Simulation summary

Formula, System, Method, Remark, Initial-state Ga 1s core-level binding energy shift relative to the Ga average in the defect-free film [eV], Initial-state Ga 1s core-level binding energy shift relative to the same atom in the defect-free structure [eV]
a-InGaZnO₄, "Ga atom (bonded to 6 O; 2.42 Å from the defect) at interstitial H (charge +1; as a hydroxyl; nearest metals In at 2.3 Å, Ga at 2.4 Å, In at 2.5 Å, Ga at 2.6 Å and Ga at 2.9 Å)", DFT (r2SCAN), "not checked against measurements; a learned potential made the glass; without the cell's charged background, about 0.2 eV higher per unit of positive charge; with the core hole its sign may differ", -0.23, 0.22